DFT results

nickelpicromerite (K2Ni(SO4)2·6H2O) by DFT-HSE06 → max. abs. magnetic moment per Ni atom (within atomic spheres) 1.74 μ_B
Nb2MnRa3O9 in No. 164 by DFT-HSE06 → max. abs. magnetic moment per Mn atom (within atomic spheres) 4.30 μ_B